DFT results

| compound | symmetry | functional | volume [Å³ per atom] |
|---|---|---|---|
| Li₂Cu₂O₃ | I4₁/amd | DFT-r2SCAN | 11.7 |